Calculated properties

Compound & Space group & Method & Result \\
\hline
BiMoO4Br & C2/m & r²SCAN shifted to the HSE06 gap + SOC & refractive index at long wavelengths 2.21; electronic permittivity 4.88; refractive index at 589 nm 2.32; birefringence at long wavelengths 0.224; birefringence at 589 nm 0.271; Abbe number 14 \\
Rb4CuAuAs2 & C2/m & r²SCAN+rVV10 shifted to the HSE06 gap & refractive index at long wavelengths 2.53; electronic permittivity 6.39; refractive index at 589 nm 3.05; birefringence at long wavelengths 0.522; birefringence at 589 nm 0.944; onset of direct absorption at 1 per μm 2.24 eV \\